We ran r2SCAN on CoPt3 (space group Cmmm) and found that its field gradient's asymmetry (Co) is 0.37.
We ran r2SCAN on Ag2Au8Bi (space group C2/m) and found that its field gradient's asymmetry (Bi) is 0.02.